First-principles data

r2SCAN+rVV10 gives H2 adsorbed on Si(100)-(2×1), with one H on each dimer atom, carrying the product of Ru(chd)(CO)3 → Ru(chd)(CO)2* + CO (1.18 nm² cell) a closest H···H contact between the adsorbed molecule and the surface of 2.59 Å.

r2SCAN+rVV10 gives H2 adsorbed on amorphous WO3 with 4.1 OH per nm² (a model of tungsten's native oxide), carrying the product of O-H* + RuCpEt(CO)2 → O-Ru(C5H5)(CO)2* + C2H6 (1.46 nm² cell) (remark: one patch of a glass that a learned potential made; the precursor's own reaction is doubtful) a closest H···H contact between the adsorbed molecule and the surface of 2.04 Å and a net molecular charge in the adsorbed state (Bader partitioning) of 0.01 e.

r2SCAN+rVV10 predicts that H2 adsorbed on TiN(111), with a full layer of O in the places of the next N, and H on one O in three, carrying the product of O-H* + MoOF4 → O-MoOF3* + HF (0.93 nm² cell) has a closest H···H contact between the adsorbed molecule and the surface of 2.03 Å and a net molecular charge in the adsorbed state (Bader partitioning) of 0.01 e.

r2SCAN+rVV10 gives H2 adsorbed on amorphous HfO2 with 6.7 OH per nm², carrying the product of O-H* + Ru(C6H6)(chd) → O-Ru(C6H6)(chd·H)* (1.19 nm² cell) (remark: one patch of a glass that a learned potential made) a closest H···H contact between the adsorbed molecule and the surface of 2.34 Å and a net molecular charge in the adsorbed state (Bader partitioning) of 0.00 e.

r2SCAN+rVV10 predicts that H2 adsorbed on Cu$_{2}$O(100) with 5.6 bridging OH per nm² (a model of copper's native oxide), carrying the product of O-H* + MoOCl$_{4}$ → O-MoOCl$_{3}$* + HCl (cell footprint 1.43 nm²) (remark: the precursor's own reaction is doubtful) has a closest H···H contact between the adsorbed molecule and the surface of 2.21 Å and a net molecular charge in the adsorbed state (Bader partitioning) of 0.00 e.

r2SCAN+rVV10 predicts that H2 adsorbed on AlN(0001), with NH2 on three in four of the top Al atoms and NH3 on the rest, carrying the product of N-H* + MoOCl4 → N-MoOCl3* + HCl (1.00 nm² cell) (remark: the polar slab has an unscreened field; the precursor's own reaction is doubtful) has a closest H···H contact between the adsorbed molecule and the surface of 2.36 Å.

r2SCAN+rVV10 gives H2 adsorbed on amorphous Ta2O5 with 4.7 OH per nm², carrying the product of O-H* + Mo(NMe2)4 → O-Mo(NMe2)3* + HNMe2 (with further changes of bonds) (cell footprint 1.27 nm²) (remark: one patch of a glass that a learned potential made; the precursor's own reaction is doubtful; the slab has a lower form) a closest H···H contact between the adsorbed molecule and the surface of 2.10 Å and a net molecular charge in the adsorbed state (Bader partitioning) of 0.01 e.